Computed values

silicon vacancy close to the Si(110)/SiO2 interface, d = 6.7 Å into Si from interface 1, 4 bonded Si neighbours / HISS (remark: one site in one model; shallow levels aren't counted; a nearby site is lower; a lower state of another sort isn't counted) / stable charge state q for E_F = E_V (Si) 1 e / thermodynamically stable charge state for E_F at the Si CBM -2 e
O vacancy near the interfaces of HfO2 over SiO2 on Si(001), 0.1 Å into the amorphous SiO2 from interface 2, the first interface of SiO2 with HfO2, at a site bonded to 2 Hf + 1 Si / r2SCAN meta-GGA (remark: one site in one model; shallow levels aren't counted) / stable charge state q for E_F = E_V (Si) 2 e / thermodynamically stable charge state for E_F at the Si CBM 0.00 e
interstitial H near the Si3N4/Si(001) interface, within amorphous Si3N4, 1.5 Å off interface 1, attached to 1 N in charge state q = +1, to 1 Si in charge state q = -1 / r2SCAN meta-GGA (remark: one site in one model; shallow levels aren't counted) / stable charge state q for E_F = E_V (Si) 1 e / thermodynamically stable charge state for E_F at the Si CBM -1 e